We ran HSE06 on an O vacancy near the interface of amorphous Al2O3 on amorphous In3GaZn2O8 (6.8 Å into the amorphous In3GaZn2O8 from interface 1, at a site bonded to 1 Ga + 1 In + 2 Zn) (remark: one site in one model; a metastable level; the glass itself may hold the carrier; includes a wider rearrangement of the stack; not converged with the cell's size; this method missed its lab check) and found that its ε(+1/0) − E_VBM, a-In3GaZn2O8 is 2.08 eV, its E_CBM(a-In3GaZn2O8) − ε(+1/0) is 0.18 eV, its ε(+1/0) − E_VBM, a-Al2O3 is 1.96 eV and its E_CBM(a-Al2O3) − ε(+1/0) is 3.48 eV.

When interstitial O near the interface of amorphous HfO2 on amorphous In3GaZn2O8 (1.0 Å into the amorphous HfO2 from interface 1, bonded to 1 In + 2 O at charge +2, bonded to 1 Hf + 1 In + 1 Zn at charge -2) is calculated with HISS (remark: one site in one model; a metastable level in HSE06; the glass itself may hold the carrier; the same calculation in HSE06 missed its lab check), the ε(0/-1) − E_VBM, a-In3GaZn2O8 is 2.57 eV.